An O atom (bonded to 3 Ga; 3.03 Å from the defect) at an O vacancy holding one H (charge -1; as H on metal; the missing O was bonded to 3 In and 1 Ga; nearest metals Ga at 1.7 Å, In at 1.8 Å, In at 2.5 Å, Ga at 3.6 Å and Ga at 3.7 Å) in amorphous In-Ga oxide (In:Ga = 1:1) was studied in LAK on r2SCAN geometries (remark: such values missed their lab check; a learned potential made the glass; metals trap two of the electrons, and in HSE06 such forms are almost never as stable as charge +1), where its ¹⁷O QCC (C_Q) equals 5.20 MHz. Within HSE06 on r2SCAN geometries, an O atom (bonded to 3 Ga; 2.89 Å from the defect) at an O vacancy holding one H (charge +1; as H on metal; the missing O was bonded to 2 Ga and 1 Zn; nearest metals Ga at 1.9 Å, Ga at 2.0 Å, Ga at 3.2 Å, Ga at 3.3 Å and Zn at 3.5 Å) in amorphous Ga-Zn oxide (Ga:Zn = 5:1) (remark: such values missed their lab check; a learned potential made the glass) is found to have a ¹⁷O QCC (C_Q) of 6.21 MHz. An O atom (bonded to 3 In at 2.03 to 2.12 Å) in a-In–Ga–Zn–O with cation ratio In:Ga:Zn = 10:1:1 (defect-free, quenched sample 3) was studied in r2SCAN with semicore states (remark: such values missed their lab check; a learned potential made the glass), where its ¹⁷O QCC (C_Q) equals -2.83 MHz. An O atom (bonded to 1 In and 2 Ga; 3.90 Å from the defect) at an O vacancy holding two H (charge +2; as one H on metal and a hydroxyl; the missing O was bonded to 3 In and 1 Zn; nearest metals In at 2.0 Å, In at 2.3 Å, In at 2.4 Å, Zn at 2.4 Å and Zn at 3.0 Å) in amorphous form of InGaZnO$_4$ was studied in r²SCAN (remark: such values missed their lab check; a learned potential made the glass), where its ¹⁷O QCC (C_Q) equals -3.39 MHz and its quadrupolar asymmetry parameter η$_Q$ equals 0.88. Within LAK on r2SCAN geometries, an O atom (bonded to 1 In, 2 Ga and 1 Zn; 3.15 Å from the defect) at interstitial H (charge -1; as H on metal; nearest metals Zn at 1.7 Å, Zn at 1.7 Å, Ga at 2.5 Å, Zn at 3.0 Å and Ga at 3.2 Å) in amorphous In-Ga-Zn oxide (In:Ga:Zn = 1:1:2) (remark: such values missed their lab check; a learned potential made the glass; usually not the lowest form at this charge) is found to have a ¹⁷O QCC (C_Q) of -2.41 MHz. Within LAK on r2SCAN geometries, an O atom (bonded to 2 Ga and 1 Zn at 1.84 to 2.12 Å) in a-In–Ga–Zn–O with cation ratio In:Ga:Zn = 1:3:6 (defect-free, quenched sample 2) (remark: such values missed their lab check; a learned potential made the glass) is found to have a ¹⁷O QCC (C_Q) of -4.32 MHz. An O atom (bonded to 1 In, 1 Ga and 2 Zn; 3.20 Å from the defect) at an O vacancy holding one H (charge +1; as H on metal; the missing O was bonded to 3 In and 1 Zn; nearest metals In at 2.0 Å, In at 2.2 Å, Zn at 2.3 Å, In at 2.4 Å and Zn at 3.2 Å) in a-In–Ga–Zn–O with cation ratio In:Ga:Zn = 4:1:1 was studied in LAK on r2SCAN geometries (remark: such values missed their lab check; a learned potential made the glass), where its ¹⁷O QCC (C_Q) equals 2.10 MHz. An O atom (of a hydroxyl; neighbours Ga at 2.15 Å (which has 5 O), In at 2.16 Å (5 O); H at 0.967 Å; 0.97 Å from the defect) at interstitial H (charge +1; as a hydroxyl; nearest metals Ga at 2.6 Å, In at 2.6 Å, In at 2.6 Å, In at 3.0 Å and Zn at 3.2 Å) in a-In–Ga–Zn–O with cation ratio In:Ga:Zn = 3:1:1 was studied in HSE06 on r2SCAN geometries (remark: such values missed their lab check; a learned potential made the glass), where its ¹⁷O QCC (C_Q) equals -6.80 MHz and its quadrupolar asymmetry parameter η$_Q$ equals 0.47.